Simulation summary

| Formula | Space group | System | Functional | Remark | Density of states within about 0.2 eV of the Fermi level [states/eV per atom] |
|---|---|---|---|---|---|
| Bi₂GaSbTe₆ | Pm, No. 6 | - | LDA | - | 0.105 |
| Al₂BaPt(11-20) slab | R3m, No. 160 | d_slab = 8.7 Å | r2SCAN | doubtful | 0.536 |